DFT results

PET-OMat-S (machine-learned potential) run on Sc2InS (R-3m, rhombohedral) finished: softest optical mode frequency at q = 0 (negative if unstable) = 97.04 cm⁻¹
PET-OMat-S (machine-learned potential) run on TaVB4 (Immm, orthorhombic) finished: softest optical mode frequency at q = 0 (negative if unstable) = -42.58 cm⁻¹
PBEsol run on Zn2Hg2SeS3 (P1, triclinic) finished: softest optical mode frequency at q = 0 (negative if unstable) = 24.21 cm⁻¹
SevenNet-l3i5 (machine-learned potential) run on In2GaNAs2 (P3m1) finished: softest optical mode frequency at q = 0 (negative if unstable) = 40.85 cm⁻¹
rVV10 run on C5P4 (R3c, rhombohedral) finished: softest optical mode frequency at q = 0 (negative if unstable) = 33.70 cm⁻¹
PBEsol run on CdHg2ZnTe4 (I-4, tetragonal) finished: softest optical mode frequency at q = 0 (negative if unstable) = 25.69 cm⁻¹
PBEsol run on Ga3AlAs2Sb2 (P3m1, trigonal), -3% (11-20) biaxial strain, out-of-plane dimension fixed finished: softest optical mode frequency at q = 0 (negative if unstable) = 28.58 cm⁻¹
r²SCAN run on La2Cr2O3Te2 (I4/mmm, tetragonal) (remark: not the ground state) finished: softest optical mode frequency at q = 0 (negative if unstable) = 66.30 cm⁻¹
PET-MAD-S 1.6+D3(BJ) (machine-learned potential) run on SrCu2Te2 (I4/mmm, tetragonal) finished: softest optical mode frequency at q = 0 (negative if unstable) = 51.31 cm⁻¹
HSE06 run on Pd6CuAu2Zn3 (Cmmm) finished: softest optical mode frequency at q = 0 (negative if unstable) = 66.03 cm⁻¹
PET-MAD-S 1.6 (machine-learned potential) run on Cu2CdGeSSe3 (Cm, monoclinic), P = 2 GPa finished: softest optical mode frequency at q = 0 (negative if unstable) = 43.35 cm⁻¹
HSE06 run on MgHgSe2 (P-4m2, tetragonal), (001) biaxial strain, ε = +3.6% finished: softest optical mode frequency at q = 0 (negative if unstable) = 47.63 cm⁻¹
PBEsol run on HfMoSi2C4 (P3m1, trigonal), +2% (0001) biaxial strain, out-of-plane dimension fixed finished: softest optical mode frequency at q = 0 (negative if unstable) = 44.41 cm⁻¹
PBEsol run on MgIr2Sn2 (P-3m1, trigonal) finished: softest optical mode frequency at q = 0 (negative if unstable) = 75.93 cm⁻¹
SevenNet-l3i5 (machine-learned potential) run on PtS (P42/m, tetragonal), (001) biaxial strain, ε = +1.5% finished: softest optical mode frequency at q = 0 (negative if unstable) = 71.00 cm⁻¹
LDA run on LiZnSBr (P3m1) finished: softest optical mode frequency at q = 0 (negative if unstable) = 51.62 cm⁻¹
HSE06 run on Mg2AsP7 (P1, triclinic), (001) biaxial strain, ε = +1% finished: softest optical mode frequency at q = 0 (negative if unstable) = 106.3 cm⁻¹
SevenNet-l3i5 (machine-learned potential) run on MoRu3 (P63/mmc, hexagonal) finished: softest optical mode frequency at q = 0 (negative if unstable) = 72.54 cm⁻¹
SevenNet-l3i5 (machine-learned potential) run on Rb2Ga2SeTe3 (C2) finished: softest optical mode frequency at q = 0 (negative if unstable) = 28.67 cm⁻¹
r²SCAN run on Ca2NI (P63/mmc, hexagonal), (10-10) biaxial strain, ε = +3% finished: softest optical mode frequency at q = 0 (negative if unstable) = 45.02 cm⁻¹, mean clamped-ion dielectric constant = 5.071, directionally averaged long-wavelength refractive index = 2.252
PBEsol run on AgHg2TlSe2S2 (Cm, monoclinic) finished: softest optical mode frequency at q = 0 (negative if unstable) = 18.33 cm⁻¹
SevenNet-0 (machine-learned potential) run on CaRuO4 (I41/a, tetragonal) finished: softest optical mode frequency at q = 0 (negative if unstable) = 111.2 cm⁻¹
EAM (force field) run on TaNi2Al (Fm-3m, cubic), (001) biaxial strain, ε = +0.5% finished: softest optical mode frequency at q = 0 (negative if unstable) = 180.2 cm⁻¹
PBEsol run on RbCdInF6 (P312, trigonal) finished: softest optical mode frequency at q = 0 (negative if unstable) = 66.32 cm⁻¹, mean clamped-ion dielectric constant = 2.103, directionally averaged long-wavelength refractive index = 1.450, birefringence (ne − no) = -0.071